Simulation summary

Compound & Space group & System & Method & Remark & Result & expt. \\
\hline
CsKClI & R3m & - & PET-MAD-S 1.6 (machine-learned potential) & - & lowest optical-branch frequency at the BZ center (negative for an imaginary mode) 55.78 1/cm & - \\
hexagonal HfTaAl$_3$C$_4$ & No. 187 & - & PBEsol & - & V/N 11 A^3/atom & - \\
chlorargyrite (AgCl) & - & - & r²SCAN+D3(BJ) & - & harmonic average of the effective mass of holes over crystal directions 0.692 m_e & - \\
ε-Fe & - & - & PBE & - & bulk modulus K 292 GPa & Fe (α (bcc), Im-3m): bulk modulus = 167 GPa (300 K) \\
orthorhombic BaCl$_2$ & No. 62 & - & PBE & - & calculated minimum direct band gap 5.030 eV & - \\
rhombohedral Ru$_2$Co$_2$NiSi$_{10}$ & No. 160 & under uniaxial strain of +0.75% in the [0001] direction & PBE & - & a-axis lattice constant 3.798 angstrom; c-axis length 49.91 angstrom; crystal density 5.269 g/cm^3; ⟨d$_{NN}$⟩ 2.355 angstrom; minimum first-shell coordination distance d$_{min}$ of Ni 2.340 angstrom; longest Ni–X distance (X = first-shell neighbor) 2.382 angstrom & - \\
Fe2Co3Ga & P4/mmm & +1.5% biaxial strain in the (100) plane & PBEsol & - & magnetic moment per atom 1.6 μB per atom & - \\
trigonal VSnS$_4$ & No. 156 & ε$_{biax}$ = +1% in the (0001) plane & LDA & - & highest spin magnetic moment among all atomic sites 1.019 μB & - \\
InGaScAlO6 & Cm & -1.5% biaxial strain in the (001) plane & MACE-MPA-0 (machine-learned potential) & - & V/N 12 A^3/atom & - \\
orthorhombic CsCuO & No. 63 & - & GW (G0W0@LDA) & - & calculated VBM–CBM gap 2.0 eV & - \\
monoclinic AlGaP$_2$S$_8$ & No. 5 & - & r2SCAN & - & calculated minimum direct band gap 2.670 eV & - \\
trigonal BeCl$_2$ & No. 164 & under uniaxial strain of +0.8% in the [1$\bar{1}$00] direction & PBE+D3(BJ) & doubtful & c-axis length 5.750 angstrom & - \\